{"compound": "InGaZnO₄ (amorphous, quench rate = 270 K/ps)", "system": "O atom (bonded to 1 In and 3 Zn; 3.06 Å from the defect) at interstitial H (charge -1; as H on metal; nearest metals In at 1.9 Å, In at 1.9 Å, Zn at 2.9 Å, Ga at 3.1 Å and Zn at 3.7 Å)", "method": "LAK on r2SCAN geometries", "remark": "such values missed their lab check; a learned potential made the glass; usually not the lowest form at this charge; the sign means little, as η is near 1", "¹⁷O QCC (C_Q) [MHz]": -3.10}